Simulation summary

Compound, Space group, System, Functional, Phonon frequency at which cumulative κ_lat reaches 50% of the total [cm^-1], Phonon frequency at which cumulative κ_lat reaches 90% of the total [cm^-1]
tetragonal CrHfTaO6, "P42nm, no. 102", calculated at 300 K, r²SCAN+U, 70, 188
monoclinic Al4TiO8, "C2/m, no. 12", calculated at 300 K, r²SCAN, 126, 331